{"compound": "TaP", "space_group": "Cmcm", "system": "-1% equibiaxial strain in (001)", "method": "GGA-PBEsol", "reflectance R at λ = 589 nm [%]": 53.73, "index of refraction at 589 nm": 3.578, "589 nm extinction coefficient": 3.158, "index of refraction at 193 nm": 2.355, "193 nm extinction coefficient": 2.583}
{"compound": "Ti4N5", "space_group": "I4/m", "method": "GGA-PBEsol", "reflectance R at λ = 589 nm [%]": 40.65, "index of refraction at 589 nm": 3.073, "index of refraction at 193 nm": 2.087, "193 nm extinction coefficient": 2.073}
{"compound": "HfS5", "space_group": "Cmcm", "method": "mTASK", "remark": "doubtful", "reflectance R at λ = 589 nm [%]": 32.24, "589 nm extinction coefficient": 1.440}
{"compound": "GeAs2", "space_group": "Pa-3", "method": "GGA-PBEsol", "reflectance R at λ = 589 nm [%]": 56.84, "index of refraction at 589 nm": 3.489, "589 nm extinction coefficient": 3.491, "index of refraction at 193 nm": 0.872, "193 nm extinction coefficient": 2.720}
{"compound": "CoSbTe", "space_group": "Pmn21", "method": "GGA-PBEsol", "reflectance R at λ = 589 nm [%]": 55.73, "index of refraction at 589 nm": 4.775, "589 nm extinction coefficient": 3.130, "index of refraction at 193 nm": 1.287, "193 nm extinction coefficient": 2.255}
{"compound": "Cu2CoS3", "space_group": "Pmmn", "method": "GGA-PBEsol", "reflectance R at λ = 589 nm [%]": 64.90, "index of refraction at 589 nm": 1.284, "589 nm extinction coefficient": 3.068, "index of refraction at 193 nm": 1.647, "193 nm extinction coefficient": 1.423}
{"compound": "Mo2FeB2", "space_group": "P4/mbm", "system": "+2.4% equibiaxial strain in (110)", "method": "mBEEF", "reflectance R at λ = 589 nm [%]": 57.01, "index of refraction at 589 nm": 3.475, "589 nm extinction coefficient": 3.508, "index of refraction at 193 nm": 1.770, "193 nm extinction coefficient": 2.561}
{"compound": "Mo4SiC2P", "space_group": "P-6m2", "method": "r²SCAN", "reflectance R at λ = 589 nm [%]": 63.35, "index of refraction at 589 nm": 2.459, "index of refraction at 193 nm": 2.404, "193 nm extinction coefficient": 2.537}
{"compound": "CoNi3Cu4", "space_group": "P4mm", "method": "GGA-PBEsol", "reflectance R at λ = 589 nm [%]": 68.05, "index of refraction at 589 nm": 2.072, "589 nm extinction coefficient": 4.063, "index of refraction at 193 nm": 1.146, "193 nm extinction coefficient": 1.906}
{"compound": "ScAl2Ga6", "space_group": "P6/mmm", "method": "GGA-PBEsol", "reflectance R at λ = 589 nm [%]": 83.36, "index of refraction at 589 nm": 2.166, "589 nm extinction coefficient": 6.485, "index of refraction at 193 nm": 0.244, "193 nm extinction coefficient": 2.268}
{"compound": "VZr2S3Se3", "space_group": "R3", "method": "r2SCAN+D3(BJ)", "reflectance R at λ = 589 nm [%]": 37.47, "index of refraction at 589 nm": 3.436, "589 nm extinction coefficient": 1.518, "index of refraction at 193 nm": 1.718, "193 nm extinction coefficient": 1.903}
{"compound": "AuZn5", "space_group": "P4/mmm", "method": "GGA-PBEsol", "reflectance R at λ = 589 nm [%]": 85.38, "index of refraction at 589 nm": 1.331, "589 nm extinction coefficient": 5.565, "index of refraction at 193 nm": 0.429, "193 nm extinction coefficient": 1.841}
{"compound": "BaLaTi2N5", "space_group": "P4/mmm", "method": "GGA-PBEsol", "reflectance R at λ = 589 nm [%]": 28.70, "index of refraction at 589 nm": 2.941, "589 nm extinction coefficient": 0.984, "index of refraction at 193 nm": 2.006, "193 nm extinction coefficient": 1.215}
{"compound": "Ca2IrAlO6", "space_group": "C2/m", "system": "with the lattice vectors of Ca2IrGaO6", "method": "GGA-PBEsol", "remark": "doubtful", "reflectance R at λ = 589 nm [%]": 15.82, "index of refraction at 589 nm": 1.895, "589 nm extinction coefficient": 0.789, "index of refraction at 193 nm": 2.294, "193 nm extinction coefficient": 0.707}
{"compound": "W3MoO12", "space_group": "I4mm", "method": "r²SCAN", "remark": "doubtful: two programs disagree under PBEsol", "reflectance R at λ = 589 nm [%]": 24.47, "index of refraction at 589 nm": 2.877, "193 nm extinction coefficient": 0.920}
{"compound": "CrB-type NbB", "system": "+0.75% equibiaxial strain in (001)", "method": "GGA-PBEsol", "reflectance R at λ = 589 nm [%]": 52.63, "index of refraction at 589 nm": 3.216, "589 nm extinction coefficient": 3.063, "index of refraction at 193 nm": 2.010, "193 nm extinction coefficient": 2.453}